## AlY2N3 (Immm)
PET-OMat-S (machine-learned potential) results
average volume per atom: 12.9 A^3/atom